Simulation summary

Q: What does r²SCAN+rVV10 give for Hg4TeS3 (space group Pmn21)?
A: The ΔEf is -0.18 eV per atom.